- monoclinic HfO2 (P2_1/c, no. 14), defect pair of an oxygen vacancy defect and a niobium substitutional on hafnium, charge +2, spin 1/2, on the O site with 3 Hf at a mean 2.08 Å, about C1 symmetry, nucleus: Hf with 6 O at 2.02 to 2.21 Å, 3.47 Å from the atom with the most spin: PBEsol on HSE06 geometries atomic spin population (Voronoi partitioning) 0.137 electrons